Calculated properties

1. amorphous Si3N4 with surface densities of 4.3 NH2 and 4.3 NH per nm², reaction N-H* + Ta(NMe2)5 → N-Ta(NMe2)4* + HNMe2 (Ta(NMe2)5 = pentakis(dimethylamido)tantalum), 1.16 nm² surface unit cell: r2SCAN+rVV10 (remark: one patch of a glass that a learned potential made; the slab has a lower form) H-N distance at the transition state (a bond that the reaction forms) 1.35 Å, Ta-N distance at the transition state (a bond that the reaction forms) 2.55 Å, N-H distance at the transition state (a bond that the reaction breaks) 1.27 Å, Ta-N distance at the transition state (a bond that the reaction breaks) 2.25 Å, lower bound on the transition state's imaginary frequency 1130 cm-1, zero-point correction to the transition-state energy (relative to the separated reactants) -0.02 eV
2. 4H-SiC, Cl(C)-V(C) pair, at two h-type C lattice sites, spin moment 1 μB in the +2 charge state and 0 μB in the +1 charge state, the +2 state being metastable rather than the lowest-energy form: HSE06 + one-dimensional multiphonon theory (remark: from an extrapolated curve; other routes probably dominate; such values missed their lab check badly, and real capture can be far faster) direct multiphonon capture cross-section at 300 K (electron capture at charge +2) 3.2e-20 cm², direct multiphonon capture cross-section at 150 K (electron capture at charge +2) 2.1e-20 cm², direct multiphonon capture cross-section at 450 K (electron capture at charge +2) 8.2e-20 cm², direct multiphonon capture coefficient at 300 K (electron capture at charge +2) 6.3e-13 cm³/s, activation energy of the capture cross-section near 300 K (electron capture at charge +2) 0.04 eV